Calculations on the gas-phase ion-pair formation e⁻ + NHMe → CH3⁺ + NH⁻ + e⁻ (parent molecule: methylaminyl radical) with PBE0-D3(BJ)//ωB97X-D3(BJ) (remark: not checked against measurements) yield a thermochemical threshold energy at 0 K of 13.12 eV.

With ωB97M-V//ωB97X-D3(BJ), we obtain for the electron-impact fragmentation of WOCl4(OH2) gas into the anion WOCl4⁻ and the cation H2O⁺ (remark: not checked against measurements) a thermochemical threshold energy at 0 K of 9.27 eV.